First-principles data

Q: What does PBEsol ΔSCF on r2SCAN+rVV10 geometries give for a B atom (bonded to 3 F, and to O of the surface) of intact adsorbed BF3 on α-quartz SiO2(0001) with a geminal silanol density of 9.7 nm⁻² (surface concentration Γ = 0.70 nm⁻²) (remark: its lab check passed, but had no case like this)?
A: The B 1s XPS binding energy referred to the vacuum level of the surface before adsorption and calibrated to a single measured peak is 200.13 eV.

Task: estimate the HSE06 ΔSCF on r2SCAN+rVV10 geometries result for a B atom (in B2H6; bonded to 4 H) of reacted B2H6 (rearranged) on bare Si(100) in the p(2×2) buckled-dimer reconstruction (surface concentration Γ = 0.85 nm⁻²) (remark: its lab check passed, but had no case like this; other products may be lower).
Answer: B 1s XPS binding energy referred to the vacuum level of the surface before adsorption and calibrated to a single measured peak 194.11 eV

Q: What does HSE06 ΔSCF on r2SCAN+rVV10 geometries give for a B atom (bonded to 3 F, and to N of the surface) of intact adsorbed BF3 on AlN(0001) with three NH2 and one NH3 per four outermost Al atoms, one on each (surface concentration Γ = 1.00 nm⁻²) (remark: its lab check passed, but had no case like this; the slab has an unscreened polarization field; the slab's own field lowers the top's lines by roughly 0.55 eV against the substrate's)?
A: The B 1s XPS binding energy referred to the vacuum level of the surface before adsorption and calibrated to a single measured peak is 197.49 eV.

Q: What does PBEsol ΔSCF on r2SCAN+rVV10 geometries give for a B atom (bonded to 3 H, and to N of the surface) of intact adsorbed BH3 on β-Si3N4(0001) (6.0 NH2/nm², 6.0 NH/nm²) (surface concentration Γ = 0.67 nm⁻²) (remark: its lab check passed, but had no case like this)?
A: The B 1s XPS binding energy referred to the vacuum level of the surface before adsorption and calibrated to a single measured peak is 192.20 eV.

Q: What does r2SCAN ΔSCF on r2SCAN+rVV10 geometries give for a B atom (in BF2; bonded to 2 F, and to Co of the surface) of reacted BF3 (split into BF2 (on Co) and F (on Si)) on pristine CoSi2(111) terminated by a complete Si–Co–Si triple layer (surface concentration Γ = 0.91 nm⁻²) (remark: its lab check passed, but had no case like this; other products may be lower)?
A: The B 1s core-electron binding energy (CEBE) from E_F on a scale anchored to one measured line is 191.36 eV.

Q: What does PBEsol ΔSCF on r2SCAN+rVV10 geometries give for a B atom (bonded to 3 F, and to O of the surface) of intact adsorbed BF3 on amorphous Al2O3 with 7.2 F atoms/nm² (surface concentration Γ = 0.90 nm⁻²) (remark: its lab check passed, but had no case like this; one small patch, and a learned potential made the glass; the surface is metastable, as it has a lower form; a bond of the surface opens)?
A: The B 1s XPS binding energy referred to the vacuum level of the surface before adsorption and calibrated to a single measured peak is 201.02 eV.

Q: What does RPBE ΔSCF on r2SCAN+rVV10 geometries give for a B atom (bonded to 3 Br, and to 3 Cu of the surface) of intact adsorbed BBr3 on bare (111)-oriented copper surface (surface concentration Γ = 1.14 nm⁻²) (remark: its lab check passed, but had no case like this; at best metastable, as a reacted form is lower)?
A: The B 1s core-electron binding energy (CEBE) from E_F on a scale anchored to one measured line is 191.58 eV.

Q: What does r2SCAN ΔSCF on r2SCAN+rVV10 geometries give for a B atom (bonded to 3 O) of gaseous triisopropoxyborane (B(OiPr)3) (isolated-molecule calculation)?
A: The B 1s binding energy (referenced to the vacuum level, calibrated to one measured line) is 197.40 eV, the B 1s core-level shift with respect to B bound to 3 Cl atoms in gaseous BCl3 is -2.58 eV, the B 1s XPS shift due to initial-state effects, relative to B with 3 bonded Cl neighbors in BCl3 vapor is -3.02 eV and the electronic relaxation part of the boron 1s XPS shift, referenced to B attached to 3 Cl in BCl3 vapour is 0.44 eV.

Q: What does PBEsol ΔSCF on r2SCAN+rVV10 geometries give for a B atom (bonded to 3 F) of gaseous boron trifluoride (BF3) (isolated molecule)?
A: The B 1s binding energy (referenced to the vacuum level, calibrated to one measured line) is 202.75 eV and the B 1s core-level shift with respect to B bound to 3 Cl atoms in gaseous BCl3 is 2.77 eV.

Task: estimate the r2SCAN ΔSCF on r2SCAN+rVV10 geometries result for a B atom (bonded to 3 F, and to 3 Mo of the surface) of intact adsorbed BF3 on bare (110)-oriented molybdenum surface (surface concentration Γ = 0.89 nm⁻²) (remark: its lab check passed, but had no case like this).
Answer: B 1s core-electron binding energy (CEBE) from E_F on a scale anchored to one measured line 192.68 eV

Q: What does r2SCAN ΔSCF on r2SCAN+rVV10 geometries give for a B atom (in B2H6; bonded to 4 H, and to Zr of the surface) of reacted B2H6 (rearranged) on bare monoclinic ZrO2(-111) (coverage 0.75 per nm²) (remark: its lab check passed, but had no case like this; other products may be lower)?
A: The B 1s XPS binding energy referred to the vacuum level of the surface before adsorption and calibrated to a single measured peak is 193.39 eV.

Q: What does PBEsol ΔSCF on r2SCAN+rVV10 geometries give for a B atom (bonded to 3 C) of gaseous triethylborane (BEt3) (isolated-molecule calculation)?
A: The B 1s binding energy (referenced to the vacuum level, calibrated to one measured line) is 195.54 eV and the B 1s core-level shift with respect to B bound to 3 Cl atoms in gaseous BCl3 is -4.44 eV.

Q: What does HSE06 ΔSCF on r2SCAN+rVV10 geometries give for a B atom (in B2H5; bonded to 3 H and B, and to O of the surface) of reacted B2H6 (split into B2H5 (on O) and H (on Ga)) on InGaZnO4 (amorphous, 6.9 surface OH per nm²) (surface concentration Γ = 0.86 nm⁻²) (remark: its lab check passed, but had no case like this; one small patch, and a learned potential made the glass; the surface is metastable, as it has a lower form; other products may be lower)?
A: The B 1s XPS binding energy referred to the vacuum level of the surface before adsorption and calibrated to a single measured peak is 196.61 eV.

Task: estimate the PBEsol ΔSCF on r2SCAN+rVV10 geometries result for a B atom (in B2H6; bonded to 3 H, and to O of the surface) of reacted B2H6 (rearranged) on clean m-HfO2(-111) (surface concentration Γ = 0.76 nm⁻²) (remark: its lab check passed, but had no case like this; other products may be lower).
Answer: B 1s XPS binding energy referred to the vacuum level of the surface before adsorption and calibrated to a single measured peak 195.83 eV

Q: What does PBEsol ΔSCF on r2SCAN+rVV10 geometries give for a B atom (in B2H6; bonded to 3 H, and to N and Ta of the surface) of reacted B2H6 (rearranged) on clean (100) facet of the cubic polymorph of TaN (distorted structure) (surface concentration Γ = 0.65 nm⁻²) (remark: its lab check passed, but had no case like this; the thin slab distorts; the surface is metastable, as it has a lower form; the slab is probably too thin, so it may be 0.4 eV off; other products may be lower)?
A: The B 1s core-electron binding energy (CEBE) from E_F on a scale anchored to one measured line is 190.80 eV.

Q: What does r2SCAN ΔSCF on r2SCAN+rVV10 geometries give for a B atom (bonded to 3 F, and to 2 Ru of the surface) of intact adsorbed BF3 on bare, unpassivated (110) RuAl (surface concentration Γ = 1.00 nm⁻²) (remark: its lab check passed, but had no case like this)?
A: The B 1s core-electron binding energy (CEBE) from E_F on a scale anchored to one measured line is 192.78 eV.

Q: What does PBEsol ΔSCF on r2SCAN+rVV10 geometries give for a B atom (in B2H6; bonded to 4 H) of reacted B2H6 (rearranged) on bare Ge(100), with buckled dimers (p(2×2)) (coverage 0.78 per nm²) (remark: its lab check passed, but had no case like this; other products may be lower)?
A: The B 1s XPS binding energy referred to the vacuum level of the surface before adsorption and calibrated to a single measured peak is 193.82 eV.

Task: estimate the RPBE ΔSCF on r2SCAN+rVV10 geometries result for a B atom (bonded to 3 H, and to 3 Ru of the surface) of intact adsorbed BH3 on (0001) face of ruthenium with 25% of its hcp hollows filled by oxygen in a 2×2 superstructure (surface concentration Γ = 0.99 nm⁻²) (remark: its lab check passed, but had no case like this; at best metastable, as a reacted form is lower).
Answer: B 1s core-electron binding energy (CEBE) from E_F on a scale anchored to one measured line 188.72 eV

Q: What does r2SCAN ΔSCF on r2SCAN+rVV10 geometries give for a B atom (in BF2; bonded to 2 F, and to Si of the surface) of reacted BF3 (split into BF2 (on Si) and F (on Si)) on bare NiSi (010) substrate (Pnma axes, b < a, c) (surface concentration Γ = 0.89 nm⁻²) (remark: its lab check passed, but had no case like this; the thin slab distorts; the surface is metastable, as it has a lower form; other products may be lower)?
A: The B 1s core-electron binding energy (CEBE) from E_F on a scale anchored to one measured line is 191.69 eV.

Task: estimate the PBEsol ΔSCF on r2SCAN+rVV10 geometries result for a B atom (bonded to 4 H and B, and to Ti of the surface) of intact adsorbed B2H6 on clean (001)-oriented C54 TiSi2 surface (surface concentration Γ = 0.64 nm⁻²) (remark: its lab check passed, but had no case like this; the thin slab distorts; the surface is metastable, as it has a lower form; at best metastable, as a reacted form is lower).
Answer: B 1s core-electron binding energy (CEBE) from E_F on a scale anchored to one measured line 190.01 eV